Calculated properties

Mn2CoSi3 (space group P3, trigonal)
functional: DFT (r2SCAN)
E_f: -0.37 eV atom⁻¹

yttrium monocarbide (YC) (space group Pbam, orthorhombic)
functional: r2SCAN+rVV10
E_f: -0.47 eV atom⁻¹

NaFeMoO5 (space group P3m1, trigonal)
functional: r2SCAN+U
maximum atomic magnetic moment μ_max: 3.86 μB

NiCoIr2O6 (space group Pmmm, orthorhombic)
functional: r2SCAN+U
D_calc: 9.46 g/cm^3
total DOS at the Fermi energy: 0.266 per eV per atom

CsRbO (space group R-3m, rhombohedral)
functional: hybrid DFT (HSE06)
computed band gap Eg: 1.80 eV

LaMnFeCrN4 (space group P4/nmm)
functional: DFT (r2SCAN)
D_calc: 6.17 g/cm^3
energy relative to competing phases: 223 meV/atom
cohesive energy: 4.96 eV atom⁻¹
total DOS at the Fermi energy: 0.42 per eV per atom

YTiRh2H12 (space group R-3m, rhombohedral)
functional: DFT (r2SCAN)
E_f: -0.20 eV atom⁻¹

LiCr2N3 (space group Imm2, orthorhombic)
functional: DFT (PBEsol)
E_f: -0.57 eV atom⁻¹

FeCoRhSbAs4 (space group P1, triclinic)
functional: r2SCAN+rVV10
D_calc: 8.00 g/cm^3
energy relative to competing phases: 67 meV/atom
cohesive energy: 4.15 eV atom⁻¹
total DOS at the Fermi energy: 0.11 per eV per atom

MgNi3Pd4 (space group P4/mmm), double counting: fixed, bands: pbesol, kelvin: 600
functional: PBEsol+DMFT at 600 K with a fixed double counting
relative DMFT spectral weight of the magnetic ions at the poorer gap edge (taken as 0 for no gap or a gap set by a wide band): 0.00 %

RhVS3 (space group P21/m, monoclinic)
functional: r2SCAN+rVV10
D_calc: 4.92 g/cm^3
energy relative to competing phases: 57 meV/atom
cohesive energy: 4.89 eV atom⁻¹

Sc2SnTe5 (space group Cm, monoclinic)
functional: r2SCAN+rVV10
D_calc: 5.70 g/cm^3
energy relative to competing phases: 31 meV/atom
cohesive energy: 4.00 eV atom⁻¹
total DOS at the Fermi energy: 0.28 per eV per atom

MgZrAs2Se6 (space group R3)
functional: r2SCAN+rVV10
computed band gap Eg: 0.87 eV

CaCd4O5 (space group I4/m, tetragonal)
functional: DFT (r2SCAN)
bulk modulus B: 141 GPa

KNaMoO4 (space group Pnma, orthorhombic)
functional: hybrid DFT (HSE06)
net magnetic moment μ: 0.00 μB/atom

CaTi5Ag (space group P21/m, monoclinic)
functional: DFT (r2SCAN)
atomic volume: 19.6 Å³/atom